Calculations on an extra Ir atom in amorphous AlN (charge 0, mean over cells' lowest sites) with PBEsol on r2SCAN geometries (remark: not checked against measurements; a learned potential made the glass) yield a solution energy relative to bulk Ir of 2.30 eV and an E_sol vs. isolated Ir atom of -6.07 eV.

Calculations on a free-standing (210) film of 4 cation layers cut from brookite (Pbca) TiO2 (indexed on a 9.2 × 5.4 × 5.1 Å cell, with 4 HF taken up on each face per 73 Å² cell) with r2SCAN+rVV10 (remark: the same calculation in HSE06 missed its lab check; sensitive to the arrangement of H; the k-mesh can miss a band edge) yield a mean bulk-based ionization potential (IP) of the top and bottom surfaces of 7.75 eV.

With HSE, we obtain for a germanium vacancy (V_Ge) in the vicinity of the Ge(001)-GeO₂ interface (site with 1 Ge and 3 O neighbors in amorphous GeO₂, 0.1 Å away from interface 2) (remark: one site in one model; includes a wider rearrangement of the stack; the carrier is trapped on other atoms nearby; not converged with the cell's size; this method missed its lab check) an effective Hubbard correlation energy U of the defect at charge +1 of -0.64 eV.

Calculations on the Ti-F pair (TiHf–FO) in HfZrO₄ (space group Pc) (polar orthorhombic phase, Hf and Zr in alternate (001) planes, charge -1, spin 1, on the O site with 2 Hf and 1 Zr at a mean 2.11 Å, about C1 symmetry, nucleus: Hf with 7 O at 2.06 to 2.22 Å, 3.38 Å from the atom with the most spin) with DD-PBE0 on HSE06 geometries yield a Voronoi spin population of the atom of 0.009 electrons.

Calculations on gaseous PH2(iPr) (name: isopropylphosphine) with binary-encounter-Bethe (BEB) theory on G0W0 levels//ωB97X-D3(BJ) (remark: not checked against measurements) yield an electron impact energy at maximum σ_ion of 68 eV.

With r²SCAN, we obtain for a Ga atom (neighbours O at 1.82, 1.83, 1.84 and 1.93 Å; nearest metal In at 3.10 Å; 2.08 Å from the defect) at an O vacancy (charge +2; the missing O was bonded to 1 In, 1 Ga and 1 Zn; nearest metals Ga at 2.1 Å, Zn at 2.1 Å, In at 2.2 Å, Ga at 3.1 Å and Ga at 3.3 Å) in a-In–Ga–Zn–O with cation ratio In:Ga:Zn = 3:2:1 (remark: such values missed their lab check; a learned potential made the glass) a C_Q(⁷¹Ga) of 28.6 MHz and an electric field gradient asymmetry parameter of 0.07.

With optB88-vdW//rev-vdW-DF2, we obtain for the reaction Si2H6* → 2 SiH3* on Co/Si-terminated CoSi(100) precovered with 0.6 iPr-dad per nm² (1.56 nm² cell, iPr-dad: 1,4-diisopropyl-1,4-diazabutadiene) (remark: the same calculation in rev-vdW-DF2 missed its lab check on clean surfaces' barriers; it may split as it lands) an activation energy (E_a) relative to the adsorbed reactant state of 0.64 eV.

Calculations on the band of the Hf-N stretch of N bonded to two C and Hf (mixed with the torsion of CH3 bonded to C; one mode per cell) at the reacting site after the step O-H* + Hf(NEt2)4 → O-Hf(NEt2)3* + HNEt2 on hydroxylated α-cristobalite SiO₂(101) (single silanols, 4.9 OH/nm²) (supercell cross-section 1.6 nm²) with GGA-PBEsol (remark: the product may have lower forms) yield an average length of the bonds undergoing the stretching vibration of 2.140 Å.

Calculations on an O atom (neighbours Ga at 1.85 Å (which has 5 O), In at 2.09 Å (5 O), In at 2.21 Å (6 O)) in a-In–Ga–Zn–O with cation ratio In:Ga:Zn = 3:1:1 (quenched structure 7, no defects, broadening of 1 eV, energy axis shifted so the ZnO peak matches experiment) with r2SCAN with half a core hole (remark: not checked against measurements; a learned potential made the glass) yield an oxygen K-edge photoabsorption cross section at peak 1 of 3 of 0.81 Mb, an O K-edge absorption cross section at the 2nd of 3 peaks of 1.00 Mb and an O K-edge absorption cross section at the 3rd of 3 peaks of 0.49 Mb.

With rev-vdW-DF2, we obtain for the conversion of adsorbed Ir(acac)3 into adsorbed Ir(CH₃C(O)CC(CH₃)O)(acac)2 plus adsorbed H on Ir(211) covered beforehand with 5.5 O per nm² (1.82 nm² cell, acac: acetylacetonate) (remark: this method missed its lab check on clean surfaces' barriers; the layer rearranges into a higher form than its reference, and a lower one may exist; the search may have missed a lower arrangement of the layer; any barrier to entering the layer is left out) an apparent activation barrier, referenced to the gas-phase reactant of -0.89 eV.

Calculations on Lu on Hf's site next to Ti on Hf's site in monoclinic HfO2 (space group P21/c) (charge +2, spin 3/2, about C1 symmetry, nucleus: O with 1 Ti at 1.83 Å, 1 Lu at 2.27 Å and 1 Hf at 2.32 Å, 2.55 Å from the atom with the most spin) with DD-PBE0 on HSE06 geometries (remark: the sign means little, as η is near 1) yield an e²qQ/h for ¹⁷O of 1.97 MHz.

With one-shot HSE06 on r2SCAN+rVV10 orbitals and geometries, we obtain for the 7-cation-layer free-standing (0001) slab of hexagonal wurtzite AlN (P63mc) (2×2 periodicity with 3 × (OH⁻ on the positive-polarization face + H⁺ on the negative-polarization face), La_Al doping of 1 per 33 Å² cell in the outermost cation layer at the positive-polarization face) (remark: not checked against measurements; includes a lasting rearrangement of the host) a solution energy (taking up rock-salt LaN and giving off wurtzite AlN) of -1.895 eV per La.

Calculations on the reaction Ti(CH3)2Cp2* → Ti(CH2)(CH3)Cp2* + H* on Si/Ti-terminated Ti5Si3(0001) with rev-vdW-DF2 (remark: this method missed its lab check; the program warned about an electronic state; only an estimate, as no saddle converged) yield an activation energy (E_a) relative to the adsorbed reactant state of 0.57 eV and an apparent activation barrier, referenced to the gas-phase reactant of -1.25 eV.

With transition-state theory on RPBE with PBEsol's prefactor, we obtain for a lone In ad-atom on Mo(100) (remark: the same calculation in r2SCAN+rVV10 missed its lab check on barriers; the prefactor is assumed, and may be tenfold off) an exchange rate per path with a surface atom at 25 °C of 1.7e-08 s⁻¹, an exchange rate per path with a surface atom at 100 °C of 0.00021 s⁻¹, an exchange rate per path with a surface atom at 250 °C of 9.3 s⁻¹ and an exchange rate per path with a surface atom at 400 °C of 3600 s⁻¹.

With G0W0@ωB97X-D3(BJ)//ωB97X-D3(BJ), we obtain for gaseous Hf(iPr)(NMe2)3 (name: tris(dimethylamido)(isopropyl)hafnium) (remark: not checked against measurements) a binding energy of occupied level 7, counted from the highest, with levels of like energy grouped of 12.9 eV, a binding energy of occupied level 8, counted from the highest, with levels of like energy grouped of 13.3 eV, a binding energy of occupied level 9, counted from the highest, with levels of like energy grouped of 13.7 eV, a binding energy of occupied level 10, counted from the highest, with levels of like energy grouped of 14.2 eV, a binding energy of occupied level 11, counted from the highest, with levels of like energy grouped of 14.6 eV and a binding energy of occupied level 12, counted from the highest, with levels of like energy grouped of 15.0 eV.

Calculations on an O atom (bonded to 2 In and 1 Ga at 1.83 to 2.11 Å) in a-In–Ga–Zn–O with cation ratio In:Ga:Zn = 2:1:1 (pristine, quenched model 8) with r2SCAN with semicore states (remark: such values missed their lab check; a learned potential made the glass) yield a NQCC C_Q for ¹⁷O of 4.88 MHz.

Calculations on interstitial O near the interface of amorphous HfO2 on amorphous InGa3Zn2O8 (2.5 Å into the amorphous HfO2 from interface 1, bonded to 2 Hf + 1 O at charge +2, bonded to 3 Hf + 1 Zn at charge -2) with HSE (remark: one site in one model; the defect moves or rebonds away from this site; this method missed its lab check) yield an isotropic HFCC (17O) of the atom with the largest spin population, charge state +1 of -45.3 MHz.

Calculations on an intermediate structure in the gas-phase conversion of Ru(CH₂CHCHCH₂)(CO)₂ and CH₄ into RuH(CH₂CHCHCH₂)(CH₃)(CO)₂ by oxidative addition (singlet state, old and new bonds both present) with ωB97X-D3(BJ) yield a C–H separation for the bond that undergoes scission in the reaction of 1.12 Å, a C-H MBO (bond broken on reaction) of 0.87, a Ru-C internuclear distance for the bond formed in going from reactants to products of 2.70 Å, a Ru-C MBO (bond formed on reaction) of 0.18, a Ru-H internuclear distance for the bond formed in going from reactants to products of 2.04 Å and a Ru-H MBO (bond formed on reaction) of 0.13.

With HSE, we obtain for Sr on Al's site in wurtzite AlN (space group P63mc) (charge 0, spin 1/2, about Cs symmetry, nucleus: Al with 4 N at 1.86 to 1.93 Å, 1.93 Å from the atom with the most spin) (remark: the isotropic part lacks core polarization) an isotropic hyperfine parameter a for ²⁷Al of -19.5 MHz and a ²⁷Al dipolar hyperfine coupling b (A_∥ = a_iso + 2b) of 0.80 MHz.

With optB88-vdW//rev-vdW-DF2, we obtain for the reaction RuCl4* + H* → RuCl3* + HCl* on Al-terminated RuAl(100) precovered with 16.7 H per nm² (1.07 nm² cell) (remark: the same calculation in rev-vdW-DF2 missed its lab check on clean surfaces' barriers; the layer rearranges into a higher form than its reference, and a lower one may exist; it may split as it lands; the barrier may be too high, as the path starts above the reactants' lowest state; only an estimate, as no saddle converged; further bonds break past the saddle) a transition-state energy relative to the separately adsorbed reactants of 4.01 eV.

With harmonic transition-state theory on r2SCAN+rVV10//rev-vdW-DF2, we obtain for (CH₃)₂NNH₂* → N(CH₃)₂* + NH₂* over Ru(0001) precovered with acetylacetonate at 2.5 nm⁻² (1.59 nm² cell, acac: acetylacetonate) (remark: the same calculation in rev-vdW-DF2 missed its lab check on clean surfaces' barriers; any barrier to entering the layer is left out; may be too fast, as any rise to the separated fragments isn't counted) a log10 of the reactive sticking coefficient at 300 °C, neglecting site blocking by the layer of -0.1.

Calculations on the band of the bend of OH bonded to Ga (the lower in wavenumber of 2 such; one mode per cell) at the reacting site before the step O-H* + MoO2Cl2 → O-MoO2Cl* + HCl on amorphous InGaZnO4 with 6.9 OH per nm² (1.2 nm² cell) with GGA-PBEsol (remark: not checked against measurements; one small patch, and a learned potential made the glass; rough, from few k-points) yield an IR intensity per cell summed over both in-plane directions of 87 km/mol.

With r²SCAN, we obtain for an In atom (bonded to 6 O; 2.55 Å from the defect) at interstitial H (charge -1; as a hydroxyl; nearest metals In at 2.5 Å, In at 2.5 Å, In at 2.8 Å, In at 3.0 Å and In at 3.3 Å) in amorphous In-Ga-O with In:Ga = 3:1 (remark: such values missed their lab check, which had only other elements; a learned potential made the glass; it may ionize in a larger cell; metals trap two of the electrons, and in HSE06 such forms are almost never as stable as charge +1; includes a lasting rearrangement of the glass; the sign means little, as η is near 1) a C_Q(¹¹⁵In) of -191 MHz and an electric field gradient asymmetry parameter of 0.95.

With r2SCAN with half a core hole, we obtain for an O atom (neighbours In at 2.13 Å (which has 5 O), In at 2.16 Å (6 O), In at 2.18 Å (6 O)) in amorphous In-Zn-O with In:Zn = 2:1 (quenched structure 3, no defects, broadening of 1 eV, energy axis shifted so the ZnO peak matches experiment) (remark: not checked against measurements; a learned potential made the glass) an oxygen K-edge photoabsorption cross section at peak 1 of 3 of 1.07 Mb, an O K-edge absorption cross section at the 2nd of 3 peaks of 0.91 Mb and an O K-edge absorption cross section at the 3rd of 3 peaks of 0.99 Mb.

Calculations on a Cu substitutional on Zr (CuZr) in baddeleyite (ZrO₂) (total magnetic moment 0 μB for q = -1 and 1 μB for q = -2) with r²SCAN (remark: the spin is unsure; such energies were too low in their lab check) yield a vertical luminescence energy for conduction-band electron capture, initial defect charge -1 of 1.97 eV and a vertical electron photoionization energy of the defect in charge state -2 of 3.80 eV.

Calculations on the gas-phase dissociative electron attachment e⁻ + VCl3(OtBu) → VCl2(OtBu) + Cl⁻ with r2SCAN-D4//ωB97X-D3(BJ) (remark: not checked against measurements) yield a minimum energy thermochemically required for the reaction at 0 K of -0.03 eV.

With HSE, we obtain for a Si vacancy with added 4 H near the interface of SiO2 on the polar faces of 4H-SiC (interface 1 (SiO₂ on the silicon face, (0001), of 4H-SiC), 0.7 Å into the 4H-SiC) (remark: one site in one model; the defect moves or rebonds away from this site; its depth differs with its charge) a net spin moment of the cell at charge +3 of 1 μB and a largest local magnetic moment by Hirshfeld analysis, on C, charge state +3 of 0.51 μB.

Calculations on the reaction CF3C(O)CC(CF)O* → CF3C(O)CCO* + CF* on Rh(100) with harmonic transition-state theory on rev-vdW-DF2 (remark: this method missed its lab check on barriers) yield a 200 °C forward rate constant, log10(k/s⁻¹) of 4.9, a 300 °C forward rate constant, log10(k/s⁻¹) of 6.5, a 400 °C forward rate constant, log10(k/s⁻¹) of 7.6 and a log10 of the reverse rate constant in s⁻¹ at 300 °C, per site at unit coverages of 0.6.

Calculations on F on Se's site in cristobalite-like GeSe2 (space group I-42d) with r2SCAN+rVV10 with HSE06 band edges (remark: a charge may not be stable; this method missed its lab check) yield a minimum stable charge q_min of -3 e.

With r2SCAN on r2SCAN+rVV10 geometries, we obtain for one N2 molecule in amorphous Zr2Al2O7 (remark: not checked against measurements; a learned potential made the glass; for the intact gas, which may also react with the glass) a ΔE_sol (free gas → lowest-energy site, negative if exothermic, median over 5 cells) of 1.47 eV.

With PBEsol on HSE06 geometries, we obtain for the Ti-Li pair (TiMg–LiMg) in MgO (charge 0, spin 1/2, about Cs symmetry, nucleus: Ti with 6 O at 1.97 to 2.13 Å, part of the defect and with the most spin) a Voronoi spin population of the atom of 0.853 electrons.

With r2SCAN+rVV10//rev-vdW-DF2, we obtain for the reaction NiCpN* → NiN* + (Cp)* on Al-terminated NiAl(100) (remark: the same calculation in rev-vdW-DF2 missed its lab check; no saddle, and the path may rise further) a top of the proposed energy profile, referenced to the adsorbed reactant of 0.32 eV.